DFT results

When CsRbSnCl6 (space group F-43m) is calculated with MS2 (remark: doubtful: it includes the strain energy of another functional's geometry), the alloy formation enthalpy from the Fm-3m parent compounds Rb2SnCl6 and Cs2SnCl6 is 2.180 meV atom⁻¹.